Calculated properties

Crystal  Space group  Method  net magnetization [Bohr magnetons per atom]
Ir2O5  C2/c  r2SCAN meta-GGA  0.00